Q: What does DFT-PBEsol give for Mg-doped anatase TiO₂ with 1 Mg on the Ti sublattice and 2 H at interstitial sites per 16 f.u. (stress-free P1 structure, lowest-energy arrangement identified, parent anatase axes, a ≤ b) (remark: not checked against measurements; includes local shifts around the defects)?
A: The mean Ti polar displacement along the a axis is 0.017 Å, the mean Ti polar displacement ⟨ub⟩ is 0.003 Å, the site-averaged Ti polar displacement δc is 0.002 Å and the polarization P from ionic displacements and formal charges is 2.1 μC/cm².

Task: estimate the DFT (LDA) result for a perovskite SrTiO₃/BaTiO₃ (001) superlattice (2 and 2 cation planes in turn, stress-free, space group Cm, pseudocubic axes a ≤ b) (remark: not checked against measurements; its symmetry isn't settled; omits the quantum motion that keeps real SrTiO3 non-polar).
Answer: mean Ti polar displacement along the a axis 0.051 Å, mean Ti polar displacement ⟨ub⟩ 0.051 Å and site-averaged Ti polar displacement δc 0.056 Å